DFT results

BaSrAu4 (P6/mmm), (11-20) surface, 7.1 Å film / DFT (PBEsol) / work function: 3.36 eV
CsMg2Cd2As3 (Pmmm), neutral As interstitial, 32-atom cell, from the pure elements / DFT (PBEsol) / formation energy: 2.02 eV
TiSi, thin film exposing the (010) face, ~8 Å thick / DFT (LDA) / work function: 3.83 eV
Ba3AlSn2O9 (P-3m1, #164), neutral oxygen monovacancy (V_O) (next to 2 Sn), 30-atom supercell / r²SCAN+rVV10 / density of states within about 0.4 eV of the Fermi level: 0.016 states/eV per atom
RbBeCl3 (C2/m, #12), bromine-on-chlorine substitution (Br_Cl) (4-fold site), 1 out of 18 / hybrid DFT (HSE06) / substitution energy: 0.48 eV
CoTeMoO6, 2D sheet / DFT (r2SCAN) / ionization potential: 6.53 eV
CaAl4 (I4/mmm), (100) surface, 4.3 Å film / DFT (PBEsol) / work function: 3.98 eV
RuAgO3 (Pmmm, #47), neutral hydrogen interstitial defect (H_i), 30 atoms per supercell, pure elements as reference / MACE-MPA-0 (machine-learned potential) / formation energy: -0.51 eV
SbN2Te2 (P-1, #2) / DFT (LDA) / density of states within about 0.4 eV of the Fermi level: 0.410 states/eV per atom
Sn4Ge3Si5 (Pm, #6), magnesium-on-tin substitution (Mg_Sn) (next to 2 Si and 2 Sn), 1 out of 8 / DFT (PBEsol) (remark: doubtful) / substitution energy: 0.47 eV
CsK4CuBi2 (R-3m, #166) / DFT (PBEsol) / electron effective mass: 0.14 m_e
In4GaAl2As7 (R3m), neutral Ga-on-In antisite (site 4 of 4), 42-atom cell, from the pure elements / DFT (r2SCAN) / formation energy: -0.18 eV
CrCl3, 2D sheet / hybrid DFT (HSE06) / magnetic moment: 0.75 μB/atom
Ti5Ta3C4 (Cm), B substituting for C (next to 2 Ta and 4 Ti), 1 in 8 / hybrid DFT (HSE06) / density of states within about 0.4 eV of the Fermi level: 0.405 states/eV per atom
Hf2Nb2Zn (I4/mmm), (110) surface, 4.7 Å film / DFT (r2SCAN) / work function: 4.41 eV
ReO3(10-10) surface (P6/mmm, #191), 12.3 Å slab / DFT (r2SCAN) / density of states within about 0.2 eV of the Fermi level: 0.223 states/eV per atom
ordered Hf2.5Ti0.5Rh2(101) surface (P4/mmm, #123), 9.6 Å slab / HSEsol / density of states within about 0.2 eV of the Fermi level: 0.588 states/eV per atom
MnCo3Ni4Al8 (I4/mmm) / DFT (PBEsol) / bulk modulus: 181 GPa
La5Ga2Sn (I4/mcm), neutral Sn-on-Ga antisite, 32-atom cell / DFT (r2SCAN) / mean outward shift of the defect site's first shell of neighbours: -0.010 Å / largest shift of a host atom: 0.122 Å
Pd3In (Pm-3m), Au substituting for In, 1 in 8 / DFT (PBEsol) / substitution energy: 1.65 eV
full-Heusler MnFe2Si, chromium-on-manganese substitution (Cr_Mn), 1 out of 8 / DFT (PBEsol) / density of states within about 0.4 eV of the Fermi level: 0.870 states/eV per atom / spin polarisation near the Fermi level: 83.25 % / net spin moment of the cell: 22.99 μB / largest spin moment on one atom: 2.450 μB
Pt3Ag5(110) surface (P4/mmm, #123), 9.9 Å slab / DFT (r2SCAN) / surface energy: 1.33 J/m2
TaTiCu3Ga (Amm2, #38) / PET-OMat-S (machine-learned potential) / energy of mixing from Ti2Cu3Ga and Ta2Cu3Ga in the Cmmm structure: 13.82 meV/atom
HfZrMo, (100) film, about 8 Å thick / hybrid DFT (HSE06) / theoretical band gap: 0.00 eV